DFT results

When an O atom (bonded to H and C, and to Pt of the surface) of intact adsorbed EtOH on bare Pt(111) (coverage 0.94 per nm²) is calculated with r2SCAN+rVV10, the oxygen–hydrogen bond length is 0.97 Å, the oxygen–carbon bond length is 1.46 Å, the O–Pt(surf) bond length is 2.28 Å and the vertical distance above the highest heavy atom of the adsorbate-free surface is 2.3 Å.

When a surface O atom (bonded to H and 3 La; 0.5 Å above the adsorbate-free surface's top heavy atom) beside reacted HF (split into F (on La) and H (on O)) on bare h-La2O3(0001) (0.83 nm⁻² coverage) is calculated with r2SCAN+rVV10 (remark: other products may be lower), the oxygen–hydrogen bond length is 0.96 Å, the distance from O to its nearest bonded La neighbour is 2.40 Å and the longest O–La bond is 2.63 Å.